Calculated properties

| Formula | Symmetry | Theory | Calculated band gap [eV] |
|---|---|---|---|
| La3Y3Zn3AlTl2 | Imm2 | r2SCAN meta-GGA | 0.00 |